DFT results

formula  symmetry  system  method  remark  result
ScFeGa5  P4/mmm  -  DFT (r2SCAN)  -  largest atomic moment 1.98 μB; magnetisation 0.00 T; size of the spin polarisation at Fermi level 0.00 %; lead of parallel spins over the best other order -201 meV per magnetic atom
LaMg12  I4/mmm  -  DFT (r2SCAN)  -  formation energy -0.07 eV per atom
(201)-oriented GdFeO3-type TmVO3 surface  -  -  DFT (r2SCAN)  may be polar  surface energy 1.70 J/m²
double perovskite strontium zinc tungstate  P2_1/c, no. 14  -  r2SCAN+rVV10  -  density 6.99 g/cm³; energy above competing phases -19 meV/atom; cohesive energy 5.88 eV/atom
LiLa(CO3)2  C2/c, no. 15  -  hybrid DFT (HSE06)  -  computed least direct gap 7.03 eV; computed band gap with spin-orbit coupling 6.95 eV
GdIBr2  C2/m, no. 12  -  rev-vdW-DF2  -  net magnetic moment 0.00 μB per atom
(100)-oriented NiRhAs6 surface  C2/m, no. 12  non-spin-polarized  r2SCAN+rVV10  -  work function 5.13 eV
CdSO3 (cadmium sulfite)  P2_1/c, no. 14  -  DFT (r2SCAN)  -  binding energy of a hydrogen-like donor 282.5 meV; orbital radius of a hydrogen-like donor 3.5 Å; static permittivity that screens a point charge 8.1
Zr3C2N  Immm, no. 71  -  DFT (r2SCAN)  -  formation energy -1.37 eV per atom
(103)-oriented Mg5Se4S surface  Immm, no. 71  -  DFT (r2SCAN)  -  surface energy 0.51 J/m²
(110)-oriented L21 Co2MnGa surface  -  -  DFT (r2SCAN)  on (110), next to Co and Mn  barrier to splitting adsorbed H2O in r2SCAN 0.51 eV; barrier to splitting gaseous H2O in r2SCAN 0.05 eV; energy of H2O's fragments side by side in r2SCAN -1.38 eV; transition-state energy for splitting H2O in r2SCAN 0.05 eV
Ta(NS2)8(AsF6)7F6  C2/m, no. 12  -  hybrid DFT (HSE06)  -  computed band gap with spin-orbit coupling 3.34 eV